DFT results

formula; symmetry; functional; result
Na3TcCl7; Cm; r2SCAN+rVV10 shifted to the HSE06 gap; "long-wavelength refractive index 1.76; high-frequency dielectric constant 3.10; refractive index at 589 nm 1.82; birefringence Δn at long wavelengths 0.019; birefringence at a wavelength of 589 nm 0.027; νd 14"
CsNiUSe3; Cmcm; r2SCAN+rVV10; "NN Ni–Se separation 2.40 Å; NN U–Se separation 2.79 Å; NN Cs–Se separation 3.58 Å"
Ca3Sc2TaN6; C2/m; r2SCAN; "Im ε_inter at ħω = 0.5 eV 19; Im ε_inter at ħω = 0.75 eV 11; Im ε_inter at ħω = 1 eV 3.2; Im ε_inter at ħω = 1.25 eV 1.6; Im ε_inter at ħω = 1.5 eV 0.71; Im ε_inter at ħω = 2 eV 2.1"
LaRh2GaP; P4/nmm; r2SCAN; K0 148 GPa